DFT results

r2SCAN meta-GGA gives rhombohedral Pb4Sr4S4TeSe3 (R3m) an energy of formation of -1.5 eV per atom.
HSE06 hybrid DFT gives rhombohedral Al2Bi2BaO7 (R32) an energy of formation of -2.3 eV per atom.
r2SCAN meta-GGA gives rhombohedral GaCu2PdSc4 (R-3m) an energy of formation of -0.6 eV per atom.
MACE-MPA-0 (machine-learned potential) gives monoclinic Mo2N3 (Cm) an energy of formation of -0.3 eV per atom.
r2SCAN meta-GGA gives orthorhombic PdRbCsS2 (Imm2) an energy of formation of -1.1 eV per atom.
DFT (PBEsol) gives Sc3Ni4Ge2Si2 (Immm) an energy of formation of -0.9 eV per atom.
DFT (PBEsol) gives orthorhombic RbFr4Br5 (Immm) an energy of formation of -1.8 eV per atom.
PET-OMat-S (machine-learned potential) predicts that trigonal PtSn2S3Se3 (P3m1) (remark: doubtful: it includes the strain energy of another functional's geometry) has an energy of formation of -0.3 eV per atom.
r2SCAN+D3(BJ) predicts that a free-standing 2D crystal of monoclinic Sn2TaHf2Se10 (C2/m) (1L) has an energy of formation of -0.9 eV per atom.
r2SCAN meta-GGA gives monoclinic Sn7InPd6 (Cm) an energy of formation of -0.4 eV per atom.
rVV10 gives monoclinic Ru2V5 (C2/m) (remark: doubtful: it includes the strain energy of another functional's geometry) an energy of formation of -0.3 eV per atom.
DFT-LDA predicts that tetragonal Ir4LaGe6 (I-42m) (remark: doubtful: it includes the strain energy of another functional's geometry) has an energy of formation of -0.5 eV per atom.
DFT (PBEsol) gives tetragonal V4K3CsN8 (P-4m2) an energy of formation of -0.8 eV per atom.
HSE06 hybrid DFT gives hexagonal Ga2CoTi6 (P-62m) an energy of formation of -0.3 eV per atom.
rVV10 predicts that a free-standing 2D crystal of monoclinic Sb3AsS6 (P21/m) (1L) has an energy of formation of -0.2 eV per atom.
DFT (PBEsol) gives monoclinic Zn2CaRb2S4 (C2/m) an energy of formation of -1.3 eV per atom.
optB88-vdW predicts that triclinic RbSbS2 (P-1) (remark: doubtful: it includes the strain energy of another functional's geometry) has an energy of formation of -0.9 eV per atom.
HSE06 hybrid DFT predicts that HfNbCN (P4mm) has an energy of formation of -1.2 eV per atom.
DFT (PBEsol) predicts that orthorhombic WTa5As6 (Amm2) has an energy of formation of -0.4 eV per atom.
DFT-LDA predicts that monoclinic Ga2In2SSe3 (Pm) (remark: doubtful: it includes the strain energy of another functional's geometry) has an energy of formation of -0.5 eV per atom.
AM05 predicts that rhombohedral InAu3Mg4 (R-3m) (remark: doubtful: it includes the strain energy of another functional's geometry) has an energy of formation of -0.5 eV per atom.
r2SCAN meta-GGA predicts that AlB3P2As2 (P3m1) has an energy of formation of -0.1 eV per atom.
r2SCAN meta-GGA gives monoclinic CrYLaN4 (P21/m) an energy of formation of -1.3 eV per atom.
AM05 gives Zr2ZnC (Cmcm) (remark: doubtful: it includes the strain energy of another functional's geometry) an energy of formation of -0.6 eV per atom.
r2SCAN+D3(BJ) predicts that chalcopyrite GaLiTe2 (remark: doubtful: it includes the strain energy of another functional's geometry) has an energy of formation of -0.7 eV per atom.
r2SCAN+rVV10 gives PdTa2Te6 (C2/m) an energy of formation of -0.4 eV per atom.
HSE06 hybrid DFT gives tetragonal AlInSrS4 (P4/nbm) an energy of formation of -1.4 eV per atom.
MACE-MPA-0 (machine-learned potential) predicts that tetragonal BiPd12Sc2Sb (I4/mmm) has an energy of formation of -0.6 eV per atom.
HSE06 hybrid DFT predicts that hexagonal PtSrSb (P-6m2) (remark: doubtful: it includes the strain energy of another functional's geometry) has an energy of formation of -1.1 eV per atom.
PET-MAD-S 1.6 (machine-learned potential) predicts that monoclinic Al2Cu3Zn3Ca4 (Pm) has an energy of formation of -0.3 eV per atom.
r2SCAN meta-GGA gives trigonal MoNbTi (P3m1) an energy of formation of -0.1 eV per atom.
DFT (PBEsol) predicts that CaRhGa3 (I4mm) has an energy of formation of -0.5 eV per atom.